Computed values

According to r2SCAN, Ca2ZnIn (space group Fm-3m, #225) has a volume-normalised absorption cross-section of a small spherical particle in water over 400–700 nm of 24 μm²/μm³ and a volume-normalised absorption cross-section of a small spherical particle in water over 700–1350 nm of 8.2 μm²/μm³.
At the r2SCAN level, LaIr3Ga2 (space group P6/mmm, #191) shows a volume-normalised absorption cross-section of a small spherical particle in water over 400–700 nm of 20 μm²/μm³ and a volume-normalised absorption cross-section of a small spherical particle in water over 700–1350 nm of 4.1 μm²/μm³.
At the r2SCAN level, ordered Mg0.5Zn0.5Ni (space group P4/mmm, #123) shows a volume-normalised absorption cross-section of a small spherical particle in water over 400–700 nm of 23 μm²/μm³ and a volume-normalised absorption cross-section of a small spherical particle in water over 700–1350 nm of 4.8 μm²/μm³.
At the r²SCAN+rVV10 level, Mg10AuBi4 (space group I4/m, #87) shows a volume-normalised absorption cross-section of a small spherical particle in water over 400–700 nm of 12 μm²/μm³ and a volume-normalised absorption cross-section of a small spherical particle in water over 700–1350 nm of 2.9 μm²/μm³.
According to r2SCAN, LaIrAl11 (space group C2/m, #12) has a volume-normalised absorption cross-section of a small spherical particle in water over 400–700 nm of 9.8 μm²/μm³ and a volume-normalised absorption cross-section of a small spherical particle in water over 700–1350 nm of 2.3 μm²/μm³.
According to r2SCAN, IrPdGe2 (space group Pmn21) has a volume-normalised absorption cross-section of a small spherical particle in water over 400–700 nm of 10 μm²/μm³ and a volume-normalised absorption cross-section of a small spherical particle in water over 700–1350 nm of 3.5 μm²/μm³.
According to r2SCAN, beta-ZrSi has a volume-normalised absorption cross-section of a small spherical particle in water over 400–700 nm of 14 μm²/μm³ and a volume-normalised absorption cross-section of a small spherical particle in water over 700–1350 nm of 5.5 μm²/μm³.
According to r2SCAN, NbNi4Cu (space group F-43m, #216) has a volume-normalised absorption cross-section of a small spherical particle in water over 400–700 nm of 12 μm²/μm³ and a volume-normalised absorption cross-section of a small spherical particle in water over 700–1350 nm of 3.2 μm²/μm³.
According to r2SCAN, Ca2NiPd3As4 (space group P-4m2, #115) has a volume-normalised absorption cross-section of a small spherical particle in water over 400–700 nm of 29 μm²/μm³ and a volume-normalised absorption cross-section of a small spherical particle in water over 700–1350 nm of 5.6 μm²/μm³.
According to r2SCAN, V12WGe3 (space group Pmmm) has a volume-normalised absorption cross-section of a small spherical particle in water over 400–700 nm of 11 μm²/μm³ and a volume-normalised absorption cross-section of a small spherical particle in water over 700–1350 nm of 3.3 μm²/μm³.
According to r2SCAN, Ba6Au5As (space group Immm, #71) has a volume-normalised absorption cross-section of a small spherical particle in water over 400–700 nm of 27 μm²/μm³ and a volume-normalised absorption cross-section of a small spherical particle in water over 700–1350 nm of 11 μm²/μm³.
According to r2SCAN, LaAgAl5 (space group P4/mmm, #123) has a volume-normalised absorption cross-section of a small spherical particle in water over 400–700 nm of 12 μm²/μm³ and a volume-normalised absorption cross-section of a small spherical particle in water over 700–1350 nm of 4.7 μm²/μm³.